At the DFT (r2SCAN) level, Si: silicon with 3 Si and 1 H added, in charge state +1, structure b144ad shows an E − E_start of 0.07 eV.

According to PBEsol, HfO2: monoclinic HfO2 with 2 C and 2 F added, and 2 O removed, structure be8ce1 has an E − E_start of -1.21 eV.